[DFT (r2SCAN)] amorphous In-Ga-Zn-O (In:Ga:Zn = 1:1:2), 36 Zn atoms, pristine, quenched model 4 (remark: such values missed their lab check; a learned potential made the glass): mean absolute C_Q(⁶⁷Zn) (all sites) = 22.6 MHz, mean abs(C_Q) of ⁶⁷Zn (25 sites, Zn–O CN = 4) = 22.3 MHz, mean abs(C_Q) of ⁶⁷Zn (9 sites, Zn–O CN = 5) = 17.6 MHz
[hybrid DFT (HSE06)] near-interface Si dangling bond with three O neighbours in SiO2/Si(110) (model 2), 3.5 Å into the amorphous SiO2 from interface 1, total charge 0, reaction: Si• + H2 → Si-H + H (remark: one path at one site in one model; this method missed its lab check): formation energy of the initial state from the neutral dangling bond and gas-phase H2 = 0.13 eV, relative energy of the transition state (zero: separated neutral dangling bond and H2 gas molecule) = 0.76 eV, final-state energy on the reaction path, measured from the unreacted neutral dangling bond and isolated H2 = 0.50 eV, ΔE of reaction, isolated reactants to isolated products = 0.42 eV
[DFT (r2SCAN)] zinc-blende GeSi in F-43m, #216, palladium substituting for germanium (PdGe), ordered model, charge q = 0 (remark: rough, as its electronic state depends on the k-points): minimum palladium–silicon separation r_min = 2.32 Å, d(Pd–Si) for the 2nd closest Si atom = 2.34 Å, 3rd to 4th shortest Pd–Si interatomic distance = 2.35 Å
[DFT (r2SCAN)] amorphous In-Ga-Zn-O (In:Ga:Zn = 5:1:6), O atom (bonded to 2 In and 1 Zn; 2.80 Å from the defect) at an O vacancy holding one H (charge +1; as H on metal; the missing O was bonded to 1 In, 1 Ga and 1 Zn; nearest metals Ga at 1.8 Å, In at 2.0 Å, Zn at 2.8 Å, In at 3.4 Å and Zn at 3.7 Å) (remark: not checked against measurements; a learned potential made the glass; without the cell's charged background, about 0.2 eV higher per unit of positive charge; with the core hole its sign may differ): ΔEB(O 1s, initial state) with respect to the pristine-film O average = -0.31 eV, initial-state chemical shift of the O 1s XPS binding energy from the same atom's defect-free value = 0.05 eV
[ωB97M-V//ωB97X-D3(BJ)] oxidative addition Pt(CH3)2(g) + N2H4(g) → Pt(CH3)2(NH2)2(g) (remark: this method missed its lab check on activation energies; spin-contaminated): H(TS) − ΣH(isolated starting reactants) at 298 K for step 2 of 2 on the singlet path = 63.4 kJ mol⁻¹
[DFT (r2SCAN)] amorphous In-Ga-Zn oxide (In:Ga:Zn = 3:1:1), H on metal at interstitial H (charge -1) (remark: such values missed their lab check, which had only other elements; a learned potential made the glass; most sites include a lasting rearrangement of the glass; most sites probably have a lower form): size of the quadrupole coupling C_Q of ²H (mean over the 4 sites where it's bonded to 1 In and 1 Zn) = 0.049 MHz
[LAK + Boltzmann transport with a constant relaxation time] ZrRhSn in P-62c, #190, relaxed using the r2SCAN functional (remark: the same calculation in r2SCAN missed its lab check on Hall coefficients for a constant mean free path; so anisotropic that a polycrystal's value can lie far from the mean): low-field Hall coefficient R0 for H ∥ a at T = 295 K = -7.80 ×10⁻¹⁰ m³/C, initial slope dρ_H/dB of the ordinary Hall resistivity at 295 K for B ∥ c (negative if electron-like) = -3.85 ×10⁻¹⁰ m³/C, 295 K ordinary Hall coeff. (low field, avg. over directions, − for electrons, + for holes) = -6.48 ×10⁻¹⁰ m³/C
[r2SCAN+rVV10//rev-vdW-DF2] step from cyclo[CH(O)CH2CH2CHCHCH2CH2CH]* and O* (initial state) to cyclo[CCH2CH2CH(O)CHCH2CH2CH]* and OH* (final state) on the Rh(211) facet (remark: the same calculation in rev-vdW-DF2 missed its lab check; the slab's lower magnetic state isn't used): E_act vs. separately adsorbed reactants = 1.38 eV
[DD-PBE0 on HSE06 geometries] alpha-quartz silica in P3_221, #154, pair made of nitrogen substituting for oxygen and tin substituting for silicon (NO–SnSi), charge state 0, total spin 1/2, approximate point group C1: total nitrogen spin population = 0.93 electrons, total oxygen spin population = 0.06 electrons, total silicon spin population = 0.01 electrons, total tin spin population = 0.00 electrons
[harmonic transition-state theory on r2SCAN+rVV10//rev-vdW-DF2] elementary step CHC* → CH* + C* on RuAl(100) with Al termination (remark: the same calculation in rev-vdW-DF2 missed its lab check on barriers): log10(kf/s⁻¹) at 200 °C = -6.0, log10(kf/s⁻¹) at 300 °C = -2.8, log10(kf/s⁻¹) at 400 °C = -0.4, log₁₀(k_−1/s⁻¹), reverse step, per site with θ = 1 for each reacting adsorbate, T = 300 °C = 5.4
[r2SCAN+rVV10] (10-10) face of AlN whose topmost Al atoms each carry one NH2 and whose topmost N atoms each carry one H, band of the Al-N stretch of NH2 bonded to Al (mixed with the motion of the slab's own bonds; 2 modes per cell) at the reacting site before the step N-H* + Hf(NEtMe)4 → N-Hf(NEtMe)3* + HNEtMe, simulation cell of 0.9 nm²: d_avg of the bonds involved in the stretching mode = 1.829 Å, longitudinal interatomic force constant (Cartesian IFC) of the bond = 15.4 eV/Å², proportion of the band due to the named motion = 71 %
[r2SCAN-D4//ωB97X-D3(BJ)] the gas-phase dissociative ionization e⁻ + AlHMeCl → AlHCl⁺ + CH3 + 2 e⁻ (remark: not checked against measurements): thermochemical threshold Eth(0 K) = 10.83 eV